DFT results

grain-boundary P in fcc Ag, S11 (113)[1-10] symmetric tilt boundary (one solute atom per 0.70 nm²) was studied in RPBE (remark: the same calculation in r2SCAN missed its lab check), where its min E<sub>seg</sub> vs. substitutional solute in bulk Ag (E<sub>seg</sub> < 0: segregation favored) equals -0.06 eV.